Calculated properties

| Formula | Case | Theory | Remark | Largest displacement of a host atom (in the cell, from all its N atoms together) [Å] | Strain energy of the host lattice (in the cell, from all its N atoms together) [eV] |
|---|---|---|---|---|---|
| atomic N on the Si-terminated tetragonal WSi2(112) surface | 9.7 N/nm² adlayer (8 per cell), weakest-bound atom in its most stable position, in the presence of the other adatoms | rev-vdW-DF2 | the layer reconstructs the surface, and other reconstructions may be lower; metastable, as a structure with one of the layer's atoms under the surface lies lower | 1.78 | 6.04 |